Simulation summary

At the SOGGA11-X level, monoclinic ordered Y3Sc0.5In0.5N4 (P2/m, #10) shows a computed E_gap of 3.2 eV.
At the r2SCAN+D3(BJ) level, VS3 (P-1) (+1.5% shear strain between [100] and [010]) shows a computed E_gap of 0.5 eV.